DFT results

DFT-r2SCAN gives the (100) facet of SrAuAs (space group I4$_1$md) (8.8 Å slab) a WF of 3.1 eV. HSEsol gives a (110) film of CuAl5 (about 9 Å thick ({111} on the underlying cubic axes), with In for the outermost Al) a WF of 4.1 eV. DFT-r2SCAN gives the (110) facet of Hf$_5$Pd$_3$ (space group P4/mmm) (11.4 Å slab) a WF of 3.9 eV. r2SCAN+rVV10 predicts that the (010) facet of Fe$_3$CoNi$_6$ (space group P2$_1$/m) (4.0 Å slab) has a WF of 5.0 eV. DFT-HSE06 gives the (010) facet of Zr$_2$TiC$_2$ (space group C2/m) (9.3 Å slab) a WF of 3.6 eV. DFT-PBEsol gives the (110) facet of TiSnS$_2$Se$_2$ (space group Imm2) (5.1 Å slab) (remark: doubtful) a WF of 5.1 eV. DFT-PBEsol gives the (001) surface of Ti3MoRh (space group Cmcm) (6.6 Å film) a WF of 4.5 eV. BEEF-vdW gives the (11$\bar{2}$0) facet of Ta$_4$Mo$_3$ (space group R3m) (11.3 Å slab) a WF of 4.8 eV. DFT (LDA) predicts that the (11$\bar{2}$0) facet of Ti$_3$CoS$_6$ (space group R$\bar{3}$) (11.5 Å slab) has a WF of 5.5 eV. DFT-PBEsol gives the (001) facet of ScHf$_4$N$_4$ (space group I4/m) (9.0 Å slab) a WF of 2.7 eV. r2SCAN+SOC gives the (110) surface of Pt5Au4 (space group I4/mmm) (12.0 Å film) a WF of 5.5 eV. vdW-DF2 predicts that the (11$\bar{2}$0) facet of Y$_2$TeS (space group P6$_3$/mmc) (4.0 Å slab) has a WF of 3.8 eV. DFT-r2SCAN predicts that a (010)-oriented film of Mn$_3$Fe$_2$Co (thickness ≈ 8 Å, indices referred to the ordered cell, Ni substituted for the outermost Mn) (remark: doubtful) has a WF of 4.6 eV. DFT-PBEsol predicts that the (11$\bar{2}$0) facet of Zn$_2$InSb$_2$ (space group P$\bar{3}$m1) (8.6 Å slab) has a WF of 4.7 eV. DFT-r2SCAN predicts that the (001) facet of Ti$_5$MnIr$_6$ (space group P2/m) (13.2 Å slab) (remark: not the ground state) has a WF of 4.5 eV. DFT-HSE06 gives the (110) surface of AgCu7 (space group P4/mmm) (7.4 Å film) (remark: doubtful) a WF of 4.2 eV. DFT-PBEsol gives the (010) facet of Ru$_3$Co$_2$Cu (space group Amm2) (6.6 Å slab) a WF of 4.6 eV. vdW-DF-C09 predicts that the (311) surface of Pd (space group Fm-3m) (3.5 Å film) has a WF of 4.8 eV. As measured, Pd (fcc, Fm-3m) has a work function of 5.12 eV. DFT-r2SCAN predicts that the (100) surface of NpNi2Ge2 (space group I4/mmm) (4.0 Å film) (remark: not the ground state) has a WF of 4.3 eV. WC predicts that the (100) surface of La3Cu (space group Pnma) (3.5 Å film) has a WF of 1.9 eV. MS0 gives a (010)-oriented film of AgIn$_5$ (thickness ≈ 13 Å, Cd substituted for the outermost In) a WF of 4.1 eV. DFT (LDA) predicts that a (001)-oriented film of Ge$_3$Te$_4$ (film thickness ~12 Å) has a WF of 5.0 eV. DFT-HSE06 predicts that the (100) facet of Pd$_3$Se (space group Cmcm) (7.7 Å slab) has a WF of 4.4 eV. DFT-HSE06 gives the (100) surface of TaNi4Ga (space group C2/m) (4.2 Å film) (remark: doubtful: the k-mesh, or the interpolation on it, may be too coarse) a WF of 4.5 eV.